DFT results

titanium monosilicide (space group Cmmm) by PET-OMAD-S (machine-learned potential) -> cell volume per atom 14.1 Å³/atom
hafnium titanate (space group P21) by DFT-PBEsol -> calculated Eg (direct) 2.561 eV
CoAgAl (space group I4mm), +0.8% uniaxial strain along [001] by DFT-PBE -> cell parameter a 2.913 Å, c-axis length 9.911 Å, density 7.650 g cm⁻³, average nearest-neighbour interatomic distance 2.519 Å, shortest bond length from Al to its first coordination sphere 2.397 Å, d_max from Al to its first coordination shell 2.397 Å
InGaAs2 (space group R-3m) by RPBE (remark: doubtful) -> average Fermi velocity 7.611 10⁵ m/s
MgZn7O8 (space group Pm), -1.5% uniaxial strain along [001] by GLLB-SC -> calculated VBM–CBM gap 2.66 eV
Cu12Sn2SiGe (space group Fmm2), -3% biaxial strain in the (010) plane, other dimensions held by DFT-PBE -> DOS within ~0.4 eV of EF 0.246 states/eV per atom, average of the two in-plane principal stresses (tension taken as positive) -9.634 GPa
Zn2SSe (space group P3m1), -2.25% uniaxial strain along [0001], other dimensions held by DFT-PBEsol -> average nearest-neighbour interatomic distance 2.332 Å, shortest bond length from Se to its first coordination sphere 2.396 Å, d_max from Se to its first coordination shell 2.418 Å
GeSi3 (space group P-4m2), +3.6% biaxial strain in the (100) plane by DFT-PBEsol -> c-axis length 5.673 Å, density 2.989 g cm⁻³, average nearest-neighbour interatomic distance 2.399 Å, shortest bond length from Ge to its first coordination sphere 2.417 Å, d_max from Ge to its first coordination shell 2.458 Å, lattice strain perpendicular to the (100) planes -1.469 %